* Na2ZrI6 (space group R-3): HSE06+D3 calculated band gap 2.53 eV
* Ag8Al8PoS15 (space group C2): DFT (r2SCAN) calculated band gap 1.87 eV
* Er2Sn2O7 (space group Fd-3m): hybrid DFT (HSE06) (remark: 4f levels left out) calculated band gap 4.52 eV
* ScYO₃ (space group Pnma): r²SCAN0 calculated band gap 7.54 eV [observed: ScYO3 (phase not stated): band gap 5.8 eV (film, co-sputtered on Ge)]
* SbSe2 (space group C2/m): an optimally tuned hybrid with spin-orbit coupling calculated band gap 1.10 eV
* SnAl₃Ca₂ (space group R-3m): DFT (r2SCAN) calculated band gap 0.00 eV
* ordered Ge₀.₅Si₀.₅S₂ (space group I222): hybrid DFT (HSE06) calculated band gap 3.76 eV
* VCu₂KS₄ (space group Ama2): hybrid DFT (HSE06) calculated band gap 2.16 eV
* BiTeSe₃ (space group P2₁/m): r²SCAN+rVV10 calculated band gap 0.00 eV
* Ti₂PbBaO₆ (space group Amm2): hybrid DFT (HSE06) calculated band gap 3.16 eV
* Sn₈CrZn₇Cu₁₆Se₂₄S₈ (space group P1): hybrid DFT (HSE06) calculated band gap 0.78 eV
* Hf₂Na₅F₁₃ (space group C2/m): DD-RSH-CAM with spin-orbit coupling calculated band gap 13.54 eV